Calculated properties

LiAcOS (P4/nmm) by hybrid DFT (HSE06) → theoretical direct band gap 4.19 eV, theoretical E_g^SOC 4.09 eV, theoretical smallest direct gap including spin–orbit coupling (SOC) 4.09 eV